Simulation summary

Mn3O5(OH) (space group Cm) / r2SCAN+U / electron mass 34° off the ab-plane normal 1.7 m₀ / m<sub>e</sub>* along b 2.5 m₀ / electron effective mass along an axis tilted 17 degrees from [10−1] 37 m₀
Mg<sub>2</sub>Am<sub>3</sub>Sb<sub>3</sub>O<sub>14</sub> (space group R-3m) / DFT-HSE06 / computed minimum direct band gap 2.39 eV
Fr<sub>2</sub>AuSbCl<sub>6</sub> (space group Fm-3m) / r2SCAN+rVV10 shifted to the HSE06 gap / direct absorption coefficient at 589 nm 0.00 per μm / ideal PCE at 0.5 μm absorber thickness (direct transitions only) 5.1 %
PrRuSi<sub>2</sub> (space group P2<sub>1</sub>/m) / DFT-r2SCAN / mean ε2 over 800–2500 nm (interband only, no Drude term) 22
CsLuZnTeSe<sub>2</sub> (space group Cmcm) / r2SCAN+rVV10 / first-neighbor distance r(Zn–Se) 2.43 Å / first-neighbor distance r(Zn–Te) 2.68 Å / first-neighbor distance r(Lu–Se) 2.82 Å / first-neighbor distance r(Cs–Se) 3.63 Å
C<sub>16</sub>H<sub>20</sub>F<sub>12</sub>O<sub>4</sub> (space group P-1) / r2SCAN+rVV10 / average volume of carbon atoms by Bader partitioning 6.2 Å³ / average volume of hydrogen atoms by Bader partitioning 6.4 Å³ / average volume of oxygen atoms by Bader partitioning 12.7 Å³ / average volume of fluorine atoms by Bader partitioning 14.6 Å³
CsAt (space group Pm-3m) / r2SCAN+rVV10 / first-neighbor distance r(Cs–At) 4.02 Å
Ba<sub>3</sub>Tm<sub>4</sub>O<sub>9</sub> (space group R32) / DFT-r2SCAN / electron DOS effective mass 1.0 m₀ / effective density of states for electrons at T = 300 K 2.7e+19 per cm³ / energy separation between the two lowest conduction bands 0.94 eV / effective hole mass 3.5 m₀ / density of states effective mass of holes 3.2 m₀ / effective density of states in the valence band at 300 K 1.5e+20 per cm³
Mg<sub>8</sub>Au<sub>2</sub>Al (space group Imm2) / DFT-r2SCAN / product of resistivity and electron mean free path along the least favourable axis 16.2 ×10⁻¹⁶ Ω m²
Pd<sub>15</sub>Cu<sub>4</sub>In (space group P4/mmm) / DFT-r2SCAN / ε<sub>2</sub> at 3 eV excluding the intraband (Drude) term 9.4 / ε<sub>2</sub> at 5 eV excluding the intraband (Drude) term 6.1
Cm<sub>2</sub>H<sub>4</sub>Se (space group R-3m) / DFT-HSE06 / computed energy gap 2.11 eV
RbSbClF3 (space group P-1) / DFT-r2SCAN / electron effective mass m<sub>e</sub>* at 13° from a 0.78 m₀ / electron effective mass at 13° from the normal to the ac plane 1.2 m₀ / electron mass 16° off the c-axis 2.3 m₀
NiPt<sub>7</sub>Cu<sub>4</sub> (space group P-3m1) / DFT-r2SCAN / formation energy -0.14 eV atom⁻¹
Sc<sub>2</sub>Cu<sub>2</sub>Ge<sub>3</sub> (space group Cmcm) / DFT-r2SCAN / free-carrier plasma frequency 2.70 eV / v<sub>F</sub>,rms 4.20 ×10⁵ m/s / interconnect figure of merit ρλ 30.6 ×10⁻¹⁶ Ω m² / lowest Drude plasma frequency 1.61 eV / largest principal plasma frequency 3.25 eV / ρλ product along the best axis 21.6 ×10⁻¹⁶ Ω m²
Sc<sub>2</sub>Pd<sub>2</sub>Si (space group C2/c) / DFT-r2SCAN (remark: metallic, and in good metals electrons carry most of the heat) / Pugh's ratio B/G 2.85 / compressional wave velocity 5.42 km s⁻¹ / speed of sound (transverse waves) 2.65 km s⁻¹ / mean sound velocity v<sub>m</sub> 2.98 km s⁻¹ / Debye temperature T<sub>D</sub> 343 K / minimum lattice thermal conductivity 0.89 W/mK
BaZn<sub>2</sub>F<sub>7</sub> (space group Cmmm) / DFT-r2SCAN / Fermi-level DOS projected onto Ba 5d orbitals (per eV per Ba atom) 0.004 / Fermi-level DOS projected onto Zn 3d orbitals (per eV per Zn atom) 0.39 / Fermi-level DOS projected onto F 2p orbitals (per eV per F atom) 0.43
K3PaTa2O9 (space group P-3m1) / DFT-r2SCAN / r²SCAN energy gap without spin-orbit interaction 3.39 eV
K<sub>3</sub>Pu<sub>2</sub>ZrTe<sub>6</sub> (space group C2/m) / r2SCAN+rVV10 / occupied Zr 4d band centre relative to the VBM -2.87 eV / Te 5s orbital occupancy per atom 1.7 / occupied Te 5s band centre relative to the VBM -11.16 eV / Te 5p orbital occupancy per atom 4.7 / occupied Te 5p band centre relative to the VBM -2.77 eV
PdPt<sub>5</sub>Te<sub>12</sub> (space group C2/m) / DFT-HSE06 / computed band gap with SOC 0.00 eV
Fr<sub>2</sub>YbF<sub>6</sub> (space group P-62m) / DFT-r2SCAN / V/N 18.7 Å3/atom
Ti5PtSb2 (space group I4/mcm) / DFT-r2SCAN / modulus of rigidity 66.0 GPa / Young's modulus E 170 GPa / lateral contraction ratio ν 0.29 / mass per unit volume 7.85 g/cm^3 / bulk modulus 133 GPa / A^U 0.39
NaLi<sub>2</sub>PS<sub>4</sub> (space group I-42m) / r2SCAN shifted to the HSE06 gap / direct absorption edge (α = 1 μm⁻¹) 4.39 eV / computed absorption onset relative to the band gap 0.81 eV / direct absorption edge (α = 10 μm⁻¹) 5.26 eV / direct absorption coefficient at 589 nm 0.00 per μm / ideal PCE at 0.5 μm absorber thickness (direct transitions only) 0.0 %
vivianite-type Mg<sub>3</sub>(PO<sub>4</sub>)<sub>2</sub>·8H<sub>2</sub>O / r2SCAN+SOC / spin-orbit-induced spin splitting in the valence band 0.00 meV / valence-band spin-splitting coefficient α 0.00 eV Å / SOC-induced conduction-band spin splitting 0.00 meV / spin-splitting parameter α of the conduction band 0.00 eV Å
Fr<sub>4</sub>HgBi<sub>2</sub> (space group R-3m) / r2SCAN+rVV10 / electric field gradient V<sub>zz</sub> at Bi 56.4 ×10²¹ V/m² / EFG asymmetry (Bi) 0.00 / Bi quadrupolar coupling magnitude 575 MHz / highest-frequency Bi NQR line 95.9 MHz
C4H7AsO2S2 (space group Fdd2) / r2SCAN+rVV10 / E(VB) − E(VB−1) 0.00 eV
FeRh<sub>2</sub>Ir<sub>2</sub> (space group Immm) / DFT-r2SCAN / single-crystal elastic constant C44 176 GPa / single-crystal elastic constant C55 117 GPa / single-crystal elastic constant C66 198 GPa
MgCuSn<sub>2</sub>As<sub>4</sub> (space group I-4) / r2SCAN+rVV10 / ε<sub>2</sub> at 0.5 eV excluding the intraband (Drude) term 6.1 / ε<sub>2</sub> at 0.75 eV excluding the intraband (Drude) term 10 / ε<sub>2</sub> at 1 eV excluding the intraband (Drude) term 8.1 / ε<sub>2</sub> at 1.25 eV excluding the intraband (Drude) term 4.1 / ε<sub>2</sub> at 1.5 eV excluding the intraband (Drude) term 2.3 / ε<sub>2</sub> at 2 eV excluding the intraband (Drude) term 8.5
LiPt<sub>2</sub>CdGa<sub>2</sub> (space group P-3m1) / DFT-r2SCAN / average volume of lithium atoms by Bader partitioning 3.3 Å³ / average volume of platinum atoms by Bader partitioning 23.6 Å³ / average volume of cadmium atoms by Bader partitioning 16.5 Å³ / average volume of gallium atoms by Bader partitioning 13.7 Å³
NaErO<sub>2</sub> (space group R-3m) / DFT-r2SCAN / single-crystal elastic constant C11 254 GPa / single-crystal elastic constant C12 66.1 GPa / single-crystal elastic constant C13 35.8 GPa / single-crystal elastic constant C33 135 GPa / single-crystal elastic constant C44 40.7 GPa / single-crystal elastic constant C14 -8.1 GPa
LaY<sub>2</sub>Ge<sub>4</sub> (space group Immm) / DFT-r2SCAN / product of resistivity and electron mean free path along the least favourable axis 47.3 ×10⁻¹⁶ Ω m²
Cu<sub>2</sub>Al (space group P-3m1) / DFT-r2SCAN / electric field gradient V<sub>zz</sub> at Al 0.25 ×10²¹ V/m² / EFG asymmetry (Al) 0.02 / Al quadrupolar coupling magnitude 0.872 MHz / highest-frequency Al NQR line 0.262 MHz
VMnRuGa (space group P4mm) / DFT-r2SCAN / volume-normalised absorption cross-section of a small spherical particle in water over 400–700 nm 8.8 μm²/μm³ / volume-normalised absorption cross-section of a small spherical particle in water over 700–1350 nm 3.5 μm²/μm³